r²SCAN run on EuPm2 in I4/mmm, no. 139 finished: shear modulus = 16 GPa, Young's modulus = 39 GPa
r2SCAN+rVV10 run on Sc4TlSe3 in P63/mmc, no. 194, (10-12) surface plane finished: surface energy = 1.1 J/m²
r²SCAN run on V3Ta2Si3 in I4cm, no. 108, (110) surface plane finished: surface energy = 2.9 J/m²
r²SCAN run on Sr2O2F2 in C2/m, no. 12 finished: shear modulus = 34 GPa, Young's modulus = 89 GPa
r²SCAN run on SnCsSe3 in P-1, no. 2 finished: volume = 36 Å³ per atom
r2SCAN+rVV10 run on Y8C3O2 in C2/m, no. 12, (110) surface plane finished: work function = 3.2 eV
r²SCAN run on LaAg2 in Imma finished: magnetic moment = 0.0 μB per atom
r²SCAN run on Cu4Pd3Mn in P4/mmm, no. 123 finished: formation energy = -0.2 eV per atom
r2SCAN+rVV10 run on V3Ga2O8 in R-3m, no. 166 finished: shear modulus = 69 GPa, Young's modulus = 184 GPa
HSE06 run on MnAlCl6 in P1 finished: calculated least direct gap = 1.92 eV
r²SCAN run on Sr3WO6 (tristrontium tungstate) in R-3, no. 148 finished: bulk modulus = 103 GPa
HSEsol run on Be8Si9Sb15 in C2, no spin finished: density = 4.77 g/cm³
r2SCAN+rVV10 run on Ag3BaTe3 in P63/m, no. 176 finished: shear modulus = 5 GPa, Young's modulus = 15 GPa
HSE06 run on defect chalcopyrite cadmium thiogallate in I-4, no. 82 finished: calculated least direct gap = 3.30 eV, calculated band gap with spin-orbit coupling = 3.28 eV; vs measured: smallest direct gap 3.44 eV (optical absorption), band gap 3.44 eV (single crystal, photoelectric measurements)
the study of adsorption in HSE06 (starting from r2SCAN's structures) run on CdAg2SiSeS3 in Cm, no. 8, (010) surface plane finished: adsorption energy of CO by HSE06 = -0.27 eV
r²SCAN run on SnTi3O8 in P2, no. 3 finished: bulk modulus = 217 GPa